Q: What does rev-vdW-DF2 give for NbW3S4Te4 in Pm ((010) in-plane biaxial strain of +2.4%, no out-of-plane cell relaxation)?
A: The average DOS within approximately ±0.4 eV of the Fermi level is 0.373 states/eV per atom.

Task: estimate the GGA-PBE result for VSrSb2 in I4/mmm (lattice fixed to that of SrVBi2).
Answer: average DOS within approximately ±0.2 eV of the Fermi level 0.525 states/eV per atom and maximum atom-resolved spin moment 3.011 μ_B

Q: What does GGA-PBE give for vacancy-ordered double perovskite Cs2SnCl6 in Fm-3m?
A: The VRH Poisson's ratio is 0.280, the longitudinal acoustic velocity (polycrystalline average) is 2.086 km/s, the S-wave velocity of the polycrystalline material is 1.152 km/s and the ΘD (elastic) is 117.3 K.

Task: estimate the MACE-MPA-0 (machine-learned potential) result for LiNbP3O10H in C2 (remark: without LO-TO splitting).
Answer: maximum zone-center phonon frequency (no LO-TO splitting) 1272 cm^-1

Task: estimate the GGA-PBEsol result for CoB in Cmcm (-1.2% uniaxial strain along [100]).
Answer: density of states at the Fermi energy 0.338 states/eV per atom and mean Fermi speed 3.264 10⁵ m/s

Q: What does PET-OMat-S (machine-learned potential) give for Ta2ZrHfSi4 in Pm (remark: without LO-TO splitting)?
A: The maximum zone-center phonon frequency (no LO-TO splitting) is 412 cm^-1.

Q: What does TPSS give for ReMoS4 in P-6m2?
A: The average DOS within approximately ±0.2 eV of the Fermi level is 0.607 states/eV per atom.

Task: estimate the GLLB-SC result for a two-dimensional (2D) nanosheet of BiSbTe3 (in-plane strain: +0.8%, biaxial).
Answer: calculated direct gap Eg,dir 1.603 eV

Q: What does MACE-MPA-0 (machine-learned potential) give for FePd in Pm-3m (remark: not the ground state; without LO-TO splitting)?
A: The maximum zone-center phonon frequency (no LO-TO splitting) is 178 cm^-1.

Task: estimate the GGA-PBEsol result for Ni4SiGe3 in Pm.
Answer: average DOS within approximately ±0.2 eV of the Fermi level 0.293 states/eV per atom

Task: estimate the GGA-PBEsol result for HgPbSeTe in R3m.
Answer: average DOS within approximately ±0.2 eV of the Fermi level 0.281 states/eV per atom and mean Fermi speed 5.970 10⁵ m/s

Q: What does vdW-DF2 give for HfTi3Si4 in Pmmm (+4.5% biaxial strain in the (001) plane, other dimensions held)?
A: The average DOS within approximately ±0.2 eV of the Fermi level is 0.598 states/eV per atom.

Q: What does GGA-PBEsol give for BiCl3 in Pm-3m (+1% isotropic strain within the (001) plane)?
A: The energy relative to the unstrained structure is 2.300 meV per atom and the mean in-plane normal stress in the tension-positive convention is 0.936 GPa.

Q: What does r²SCAN give for Pb2SeTe in P4mm (+1% strain along [001], no Poisson relaxation)?
A: The energy relative to the unstrained structure is 0.612 meV per atom and the uniaxial stress σ (positive in tension) is 0.631 GPa.

Q: What does PBE+D3 give for Ga2CS in P3m1 (remark: doubtful: it includes the strain energy of another functional's geometry)?
A: The ΔEf is -0.25 eV atom⁻¹.

Task: estimate the GGA-PBEsol result for ZnCuS2 in P3m1.
Answer: bulk modulus K 86 GPa